Simulation summary

elemental silicon, Al_{Si}–Cr_{i} center, charge 0, spin 5/2, about C3v symmetry, nucleus: Si with 4 Si at 2.35 to 2.36 Å, 4.5 Å from the atom with the most spin, mean of 6 alike by DD-PBE0 on HSE06 geometries -> atomic spin population (Voronoi partitioning) 0.011 electrons